Calculated properties

- amorphous InGaZnO4 with a low mass density of 5.53 g cm⁻³, O atom (bonded to 2 In and 2 Zn at 1.97 to 2.21 Å), undefected host, quenched structure no. 3: HSE06 on r2SCAN geometries (remark: such values missed their lab check; a learned potential made the glass) quadrupole coupling C_Q of ¹⁷O -1.45 MHz